Q: What does DFT-HSE06 give for the (N_O–Cl_O) defect complex in α-aluminum oxide in R-3c (charge +1, spin 1/2, about C1 symmetry, nucleus: Al with 5 O at 1.85 to 2.00 Å and 1 N at 1.91 Å, 1.91 Å from the atom with the most spin) (remark: the isotropic part lacks core polarization)?
A: The ²⁷Al isotropic hyperfine coupling constant is -22.0 MHz and the ²⁷Al anisotropic hyperfine constant b (A∥ = a + 2b) is 1.81 MHz.

Q: What does r2SCAN+rVV10 give for the CoAl(110)/w-AlN(0001)/CoAl(110) heterostructure under short-circuit boundary conditions (8 cation planes thick, CsCl-type CoAl strained to fit the film, abrupt single-domain model, polarized from bottom to top, with one N vacancy in the outermost layer at the bottom interface, one per 42 Å², neutral cell, planes counted from the interface that the polarization points away from) (remark: not checked against measurements)?
A: The electronic density of states D(E_F) in cation layer 7 is 0.0040 per eV per cation and the electronic density of states D(E_F) in cation layer 8 is 0.019 per eV per cation.

Task: estimate the ωB97M-V//PBE0-D3(BJ) result for the gas-phase reaction AlMeCl2(NH3) → AlMeCl2 + NH3 (remark: this method missed its lab check).
Answer: reaction Gibbs free energy at 700 K and 1 bar 29 kJ/mol

Task: estimate the harmonic transition-state theory on r2SCAN+rVV10//rev-vdW-DF2 result for the reaction Ir(MeCp)(cod)* → Ir(cyclo[C(CH2)CHCHCHCH])(cod)* + H* on Ir(111) precovered with 5.6 NH per nm² (1.61 nm² cell, cod: 1,5-cyclooctadiene) (remark: the same calculation in rev-vdW-DF2 missed its lab check on clean surfaces' barriers; the layer has a lower arrangement that the search missed; the barrier may be too high, as the path starts above the reactants' lowest state; the search may have missed a lower arrangement of the layer; any barrier to entering the layer is left out; may be too fast, as any rise to the separated fragments isn't counted).
Answer: log10 of the reactive uptake coefficient at 300 °C, excluding site blocking by the layer -2.8

Q: What does DFT-r2SCAN give for an In atom (with a share of the trapped electrons; neighbours O at 2.03, 2.26, 2.27 and 2.37 Å; nearest metal Zn at 2.72 Å; 5.41 Å from the defect) at interstitial H (charge -1; as a hydroxyl; nearest metals Zn at 2.4 Å, Zn at 2.4 Å, Zn at 2.6 Å, Zn at 2.8 Å and In at 2.9 Å) in indium zinc oxide (amorphous, 1 In per 5 Zn) (remark: a learned potential made the glass; it may ionize in a larger cell; metals trap two of the electrons, and in HSE06 such forms are almost never as stable as charge +1)?
A: The number of s electrons gained within the atom's sphere on introducing the defect is 0.10.

Q: What does ωB97M-V/C-PCM//B3LYP-D4 give for the aqueous cleavage of the Si-O bond of Si(CH3)3-OSiH3 (a cluster model of a low-k organosilicate) by H3PO4 with H3O⁺ (3 further explicit waters, etchant at 1 mol/L, its parts already together, direct path with no adduct) (remark: this method missed its lab check)?
A: The G(TS) − G(separated reactants) at 25 °C for forming Si-O, breaking Si-O and transferring 2 H is 98.2 kJ/mol and the product-complex free energy at 25 °C, referenced to the free reactants is 39.6 kJ/mol.

Q: What does DFT-HSE06 give for an O atom (bonded to 2 Hf at 1.92 to 1.93 Å with an angle of 135°; 1.2 Å from the defect's centre; 2.5 Å into the amorphous HfSiO4 from the interface) at an O vacancy (charge 0; 2.8 Å into the amorphous HfSiO4 from the interface) in a stack of HfSiO4 on Si(001) (remark: one small model of the interface; includes a wider rearrangement of the stack; atoms move off their sites)?
A: The ground-state IAO charge of O is -0.71 e.

Task: estimate the r2SCAN+rVV10 on rev-vdW-DF2 geometries result for an ordered monolayer of the phosphonic acid C6H2F5O3P (R-PO(OH)2 → RPO3H* + H*, R = pentafluorophenyl, H* on a surface anion) on bare (-111) surface of the monoclinic polymorph of HfO2 (2.29 molecules/nm², 1 per cell) (remark: this kind of calculation missed its lab check; such changes were mostly too negative; protons moved, so the layer isn't quite the equation's product).
Answer: work function shift relative to the uncoated surface, from the vacuum potential step in the absence of band bending -0.05 eV

Q: What does DFT-r2SCAN give for 2D SnGeTe2 (SnS prototype), top Ge+Te, bottom Sn+Te (zero-polarization structure, full cell relaxation) (remark: not checked against measurements)?
A: The total energy with respect to the polar structure is 93.46 meV per 4-atom cell.

Task: estimate the optB88-vdW//rev-vdW-DF2 result for the surface reaction N2H4(ads) → 2 NH2(ads) on Ru(0001) with CH3 preadsorbed at a coverage of 5.9 nm⁻² (1.02 nm² of surface per periodic cell) (remark: not checked against measurements).
Answer: energy of reaction with all species adsorbed separately -1.77 eV

Task: estimate the DFT-PBEsol result for in-plane Mg diffusion at the Ir(111)/TiN(111) coincidence interface (Ti-terminated TiN) (16:13 coincidence cell, rotation angle 13.9°, TiN strained by 0.8% and 0.8%) (remark: the same calculation in r2SCAN missed its lab check; an idealized interface; metastable, as the host can rebuild around the defect).
Answer: Q ∥ [-101] (incl. any defect formation) 4.15 eV, Q ∥ [1-21] (incl. any defect formation) 4.15 eV, activation energy in the easiest direction minus the bulk value -0.44 eV and effective boundary activation energy with segregation, Q_gb + E_seg, minus the bulk activation energy (lowest-Q direction) -0.58 eV

Task: estimate the PBEsol on HSE06 geometries result for Sb on Si's site next to Se on Si's site in diamond cubic Si in Fd-3m (charge 0, spin 1/2, about C3v symmetry, nucleus: Si with 4 Si at 2.36 Å, 5.8 Å from the atom with the most spin, mean of 6 alike) (remark: probably depends on the cell's size; the isotropic part lacks core polarization).
Answer: ²⁹Si isotropic hf coupling (A_xx + A_yy + A_zz)/3 -20.3 MHz and b(²⁹Si) (A∥ = a + 2b) -0.31 MHz

Q: What does ωB97M-V//ωB97X-D3(BJ) give for the gas-phase protolysis Ru(C2H5)Cp(CO)2 + CH3SH → Ru(CH3S)Cp(CO)2 + C2H6 (remark: this method missed its lab check on transition metals' reaction enthalpies)?
A: The 298 K reaction enthalpy is -81.6 kJ/mol, the Δ_rG(100 °C, 1 bar) is -76.0 kJ/mol, the Δ_rG(200 °C, 1 bar) is -74.2 kJ/mol, the Δ_rG(300 °C, 1 bar) is -72.3 kJ/mol and the Δ_rG(400 °C, 1 bar) is -70.3 kJ/mol.

Task: estimate the LAK ΔSCF on r2SCAN geometries result for an O atom (neighbours Zn at 2.02 Å (which has 4 O), Ga at 2.07 Å (5 O), Zn at 2.10 Å (4 O), In at 2.21 Å (5 O); 3.83 Å from the defect) at an O vacancy (charge +2; the missing O was bonded to 4 Zn; nearest metals Zn at 2.0 Å, Zn at 2.1 Å, Zn at 2.1 Å, Zn at 2.3 Å and Ga at 3.3 Å) in amorphous In-Ga-Zn oxide (In:Ga:Zn = 5:1:6) (remark: not checked against measurements; a learned potential made the glass; without the cell's charged background, about 0.2 eV higher per unit of positive charge).
Answer: O 1s chemical shift in binding energy, referenced to the average of all O sites in the defect-free film 0.18 eV

Q: What does DFT-HSE06 give for Al on Ga's site next to a vacancy of Ga in wurtzite GaN in P63mc (net spin 2 μB at charge +1 and 3 μB at charge 0, in a metastable form at charge +1) (remark: may be a broken-symmetry spin state; the spin is unsure; the carrier changes its orbital on the way; such barriers missed their lab check, and real ones can be far lower)?
A: The classical hole capture barrier at charge 0 from the configuration coordinate diagram is 0.02 eV and the hole capture barrier from Marcus theory (initial charge state 0) is 0.05 eV.

Q: What does DFT-r2SCAN give for a perfect crystal of fcc Cu (tensile strain along the normal of (55-1), 0 K, laterally clamped with no shear, minimum cell that admits no slip) (remark: not checked against measurements)?
A: The peak normal stress σ_max in an ab initio tensile test is 22.0 GPa.

Task: estimate the ωB97M-V//ωB97X-D3(BJ) result for the gas-phase insertion MoCp2Cl2 + SiF2 → Mo(SiClF2)Cp2Cl (remark: this method missed its lab check on transition metals' reaction enthalpies).
Answer: 298 K reaction enthalpy -247.8 kJ/mol, Δ_rG(100 °C, 1 bar) -173.1 kJ/mol, Δ_rG(200 °C, 1 bar) -152.6 kJ/mol, Δ_rG(300 °C, 1 bar) -132.3 kJ/mol and Δ_rG(400 °C, 1 bar) -112.1 kJ/mol

Q: What does harmonic transition-state theory on r2SCAN+rVV10//rev-vdW-DF2 give for the elementary step cyclo[C(CH3)CH2CH2CH2CH]* → cyclo[C(CH3)CH2CH2CHCH]* + H* on ZrSi2(021) with Si termination (lattice setting c < a < b) (remark: the same calculation in rev-vdW-DF2 missed its lab check on barriers)?
A: The log10 of the forward rate coefficient in s⁻¹ at 200 °C is 3.0, the log10 of the forward rate coefficient in s⁻¹ at 300 °C is 4.8, the log10 of the forward rate coefficient in s⁻¹ at 400 °C is 6.0, the log10 of the reverse rate constant in s⁻¹ at 300 °C, per site at unit coverages is 1.6 and the log₁₀ of the surface reaction probability per collision from the gas phase at 300 °C is -2.8.

Q: What does r2SCAN ΔSCF give for the (O_i–Sc_Si) defect complex in 4H-silicon carbide (4H polytype, charge -1, on the Si site with 4 C at 1.88 to 1.89 Å and the C site with 4 Si at 1.89 Å, atom: C with 1 O at 1.41 Å, 2 Si at 1.79 Å and 1 Sc at 2.16 Å, 1.4 Å from the defect) (remark: such values missed their lab check)?
A: The C 1s BE shift referenced to the same crystallographic site in the pristine host is -0.21 eV, the C 1s core-level binding energy shift relative to the average over C sites in the perfect crystal is -0.19 eV, the initial-state contribution to the C 1s core-level shift relative to the same site in the perfect crystal is -0.33 eV and the core-hole screening component of the carbon 1s XPS chemical shift vs. the same crystallographic site in the defect-free crystal is 0.12 eV.

Q: What does r2SCAN on r2SCAN+rVV10 geometries give for a C atom (bonded to H and 2 C, and to Mo of the surface; C-C 1.47 Å, C-surface Mo 2.25 Å; one of 2 alike) of intact adsorbed (benzene)(1,3-cyclohexadiene)ruthenium on bare Mo(110) (coverage 0.89 per nm²) (remark: partly dissociated, with a bond stretched by over 18%)?
A: The Bader effective charge of carbon in the ground state is -0.16 e, the QTAIM charge of C in the presence of the core hole, including the hole's charge is -1.20 e, the Bader electron gain ΔN of the adsorbate in response to core ionization (overestimates the transferred charge) is 0.88 and the range of initial-state C 1s core-level shifts among like atoms (max − min) is 0.19 eV.

Task: estimate the rev-vdW-DF2 result for SiH2I adsorbed on the silicon-terminated (112) face of tetragonal WSi2 already carrying 14.5 silicon adatoms per square nanometer (1.24 nm² of surface per periodic cell) (remark: an adsorbed state may be short-lived; the search may have missed a lower arrangement of the layer).
Answer: shortest Si-Si bond length at the adsorbate/surface interface 2.35 angstrom, length of the longest Si-H bond within the adsorbed species 1.50 angstrom and d_Si–I of the adsorbed species 2.49 angstrom

Q: What does DFT-r2SCAN give for a free-standing 0.65 nm thick (0001) film of osmium in P6_3/mmc (3-atomic-layer slab, ordered O adsorption on the top side at a coverage of 7.7 × 10¹⁴ atoms/cm²) (remark: this method missed its lab check on elements' work functions)?
A: The electron work function W, mean of the top and bottom sides is 5.42 eV.

Q: What does dielectric-dependent range-separated hybrid r2SCAN give for Te_S + V_S (same atomic plane) in a free-standing 2H-MoS2 ML (remark: a charge is only barely stable)?
A: The ground-state charge for electron chemical potential at midgap is 0.00 e, the maximum stable charge state is 1 e and the stable charge state, min. is -1 e.

Q: What does HSE06-D3(BJ)//r2SCAN+rVV10 give for the etch step (*O)3Si(CH3) + HF(g) + H2O(g) → (*O)2SiF(CH3) + *OH + H2O(g) (HF breaking the Si-O back bond, with H2O as the proton's relay) on (101) α-cristobalite SiO2 bearing 4.9 CH3 groups bonded to Si per nm² (computational cell spanning 1.63 nm² in the surface plane) (remark: not checked against measurements; a better way to the gas may need less)?
A: The E_des of the gaseous product is 0.14 eV.